Computed values

BLYP gives Ti3Ir2Ge3 in P-62m an average DOS within approximately ±0.4 eV of the Fermi level of 0.643 states/eV per atom. DFT (PBEsol) predicts that Ni_{Au} in Au2LaGe2 in I4/mmm (site fraction 1/10) has an average DOS within approximately ±0.4 eV of the Fermi level of 0.320 states/eV per atom. DFT (r2SCAN) predicts that Zr substituting for Sc in Y5Sc4In4 in P-1 (1 in 8) has an average DOS within approximately ±0.4 eV of the Fermi level of 0.933 states/eV per atom. HSE12s gives vanadium incorporated on the Zr sublattice in ZrCo2Si2 in I4/mmm (site fraction 1/5) (remark: doubtful: it relaxed to a cell whose proportions differ from the given one's by over 8%) an average DOS within approximately ±0.4 eV of the Fermi level of 0.324 states/eV per atom, a spin polarization ratio near the Fermi energy of -19.95 %, a total spin moment m_s of the cell of 18.22 μ_B and a largest local magnetic moment (spin contribution) of 2.429 μ_B.